Compound; Space group; Case; Method; Calculated band gap [eV]; expt.
MgHf3C4; Pm-3m, cubic; -; HISS; 0.00; -
Pb3Ge7; R3m, rhombohedral; -; LDA; 0.00; -
Cu3TaS3Te; R3m, rhombohedral; -; LDA+SOC; 1.45; -
SnSi3; P-4m2, tetragonal; +3% uniaxial strain along [100]; SCAN; 0.37; -
Rb2MnCl4Br2; I4/mmm; -; HSE06; 1.43; -
Cd3Zn2STe4; Cm, monoclinic; -; LDA; 0.50; -
tungsten trioxide; P21/c, monoclinic; +2.4% shear strain between [001] and [010]; M06-SX; 3.74; unstrained WO3 (phase not stated): band gap = 2.7 eV (indirect, approximate)
Pt5GaP; P4/mmm; -; HSE06; 0.00; -
Na3SeH; Pm-3m; -; HSE06; 3.82; -
RbCsAu4P2; I-4m2, tetragonal; -; GW (G₀W₀@r²SCAN); 1.40; -
AgHfNbO5; C2/c; -; HISS; 4.57; -
CoSi; Pnma; -2.4% biaxial strain in the (001) plane; HSE06; 0.00; -
beta-TaNO; -; -; B3PW91; 3.43; band gap = 2.4 eV (powder, metal-loaded photocatalyst)
SrAcInO4; I4mm, tetragonal; -; HSE06; 4.06; -
B5N2P2As; Imm2, orthorhombic; -; LDA; 0.75; -
Ga4SnAs2Se; I-42m, tetragonal; -; mBJ; 0.96; -